Computed values

Within HSE, monoclinic Sc3Ni7P4 (scandium nickel phosphide) [C2/m, monoclinic] is found to have a density of electronic states g(E) within roughly 0.4 eV on either side of the Fermi level of 0.414 states/eV per atom.
orthorhombic Sr2PtCu3Ge4 (strontium platinum copper germanide) [C222, orthorhombic] was studied in r2SCAN+SOC, where its density of electronic states g(E) within roughly 0.4 eV on either side of the Fermi level equals 0.412 states/eV per atom.
Pb2CuO2F2 [Fmmm] was studied in GGA-PBEsol, where its density of electronic states g(E) within roughly 0.4 eV on either side of the Fermi level equals 0.336 states/eV per atom.
Within r2SCAN+SOC, orthorhombic WSnS3Se [Imm2, orthorhombic] is found to have a density of electronic states g(E) within roughly 0.4 eV on either side of the Fermi level of 0.317 states/eV per atom.
Within LDA, cubic Ca3TlN (calcium thallium nitride) [Pm-3m, cubic] is found to have a density of electronic states g(E) within roughly 0.4 eV on either side of the Fermi level of 0.702 states/eV per atom.
A Cd-on-Ag substitution in monoclinic La3Pt7Ag2 intermetallic [C2/m, monoclinic] (1 of 6 replaced) was studied in GGA-PBEsol (remark: doubtful: the average over energy may be far from the value at the Fermi level itself, and can even change the other way), where its density of electronic states g(E) within roughly 0.4 eV on either side of the Fermi level equals 0.551 states/eV per atom.
Within r2SCAN+rVV10, a Li-on-Au substitution in tetragonal TiAu2 intermetallic [I4/mmm, tetragonal] (1 of 18 replaced) is found to have a density of electronic states g(E) within roughly 0.4 eV on either side of the Fermi level of 0.526 states/eV per atom, a DOS spin polarization near EF of 42.38 %, a total spin magnetic moment of the cell of 4.979 μ_B and a maximum local spin moment of 0.503 μ_B.
Within HSE, the neutral Ta vacancy (13-fold site) in tetragonal Ta3Ni2 intermetallic [I4/mmm, tetragonal] (25 atoms/cell) is found to have a density of electronic states g(E) within roughly 0.4 eV on either side of the Fermi level of 0.591 states/eV per atom.
Within r2SCAN+D3(BJ), a Gd-on-Ta substitution in 2H-TaS2 (doped with 12.5% gadolinium) is found to have a density of electronic states g(E) within roughly 0.4 eV on either side of the Fermi level of 0.389 states/eV per atom, a DOS spin polarization near EF of 8.90 %, a total spin magnetic moment of the cell of 5.338 μ_B and a maximum local spin moment of 6.984 μ_B.
A C-on-N substitution in antiperovskite Sc3InN (1 of 8 replaced) was studied in vdW-DF3-opt2, where its density of electronic states g(E) within roughly 0.4 eV on either side of the Fermi level equals 0.440 states/eV per atom.
Within vdW-DF-C09, Pt2Al3 [P-3m1] is found to have a density of electronic states g(E) within roughly 0.4 eV on either side of the Fermi level of 0.185 states/eV per atom.
Within GGA-PBEsol, a Cu-on-Zn substitution (site 2 of 3) in orthorhombic Ba2Zn4In3Sn intermetallic [C222, orthorhombic] (1 of 12 replaced) is found to have a density of electronic states g(E) within roughly 0.4 eV on either side of the Fermi level of 0.443 states/eV per atom.
A sheet of MnSnSe4 (manganese tin selenide) was studied in HSE, where its density of electronic states g(E) within roughly 0.4 eV on either side of the Fermi level equals 0.119 states/eV per atom, its DOS spin polarization near EF equals 21.70 % and its maximum local spin moment equals 3.536 μ_B.
A Zn-on-Mg substitution (4-fold site) in orthorhombic Ba2Mg3In4Al intermetallic [C222, orthorhombic] (1 of 9 replaced) was studied in GGA-PBEsol, where its density of electronic states g(E) within roughly 0.4 eV on either side of the Fermi level equals 0.442 states/eV per atom.
Within rVV10, a Sb-on-Mo substitution (next to 3 S and 3 Se) in hexagonal NbMo3S4Se4 [P-6m2, hexagonal] (doped with 16.7% antimony) is found to have a density of electronic states g(E) within roughly 0.4 eV on either side of the Fermi level of 0.296 states/eV per atom.
Within LDA, tetragonal SrMgPd2Ga intermetallic [I-4m2, tetragonal] is found to have a density of electronic states g(E) within roughly 0.4 eV on either side of the Fermi level of 0.455 states/eV per atom.
monoclinic KV2Br5Cl [Cm, monoclinic] was studied in LDA, where its density of electronic states g(E) within roughly 0.4 eV on either side of the Fermi level equals 0.707 states/eV per atom, its DOS spin polarization near EF equals 100 % and its maximum local spin moment equals 2.364 μ_B.
Within GGA-PBEsol, orthorhombic Nb5B2As [Fmmm, orthorhombic] is found to have a density of electronic states g(E) within roughly 0.4 eV on either side of the Fermi level of 0.310 states/eV per atom.
Within r²SCAN, Sn substituting for Al in Ca2Ni3AlSi4 [P-4m2] (1 in 4) is found to have a density of electronic states g(E) within roughly 0.4 eV on either side of the Fermi level of 0.378 states/eV per atom.
Within r2SCAN+rVV10+SOC, a neutral Mg-on-Si antisite defect in monoclinic MgLaCu2Si2 (magnesium lanthanum copper silicide) [C2/m, monoclinic] (24 atoms/cell) is found to have a density of electronic states g(E) within roughly 0.4 eV on either side of the Fermi level of 0.318 states/eV per atom.
Within HSE, a Co-on-Cr substitution in C15 TiCr2 (doped with 6.25% cobalt) is found to have a density of electronic states g(E) within roughly 0.4 eV on either side of the Fermi level of 0.427 states/eV per atom.
Within HSE, Pb substituting for Mo in Zr2MoRh [P4/mmm] (1 in 8) is found to have a density of electronic states g(E) within roughly 0.4 eV on either side of the Fermi level of 0.622 states/eV per atom.
The neutral Rb vacancy (8-fold site) in tetragonal Rb3PtO4 (rubidium platinum oxide) [I4/mmm, tetragonal] (32 atoms/cell) was studied in HSE (remark: doubtful: the run may have ended in a false, metastable or unconverged electronic or spin state), where its density of electronic states g(E) within roughly 0.4 eV on either side of the Fermi level equals 0.451 states/eV per atom.
The neutral Ru vacancy (site 1 of 2) in orthorhombic Ru3CoRh2Al6 intermetallic [Cmmm, orthorhombic] (36 atoms/cell) was studied in HISS, where its density of electronic states g(E) within roughly 0.4 eV on either side of the Fermi level equals 0.209 states/eV per atom.